* SiClOCH(CH2N(CH3)2)(CH3) adsorbed on Ni-terminated δ-Ni2Si(100) (axes b < a < c): rev-vdW-DF2 shortest bond from adsorbate N to surface Ni 2.06 Å, shortest bond from adsorbate Si to surface Ni 2.23 Å, C-C bond length within the adsorbate 1.52 Å, longest C-N bond length within the adsorbate 1.50 Å, C-O bond length within the adsorbate 1.44 Å, O-Si bond length within the adsorbate 1.66 Å
* DMATMS adsorbed on the bare Ni(111) surface, intact molecule, surface coverage 1.20 nm^-2: rev-vdW-DF2 shortest bond from adsorbate N to surface Ni 2.18 Å
* NO adsorbed on Al/Ni-terminated NiAl(110): rev-vdW-DF2 shortest bond from adsorbate N to surface Ni 1.90 Å, shortest bond from adsorbate N to surface Al 1.94 Å, shortest bond from adsorbate O to surface Al 1.86 Å, N-O bond length within the adsorbate 1.44 Å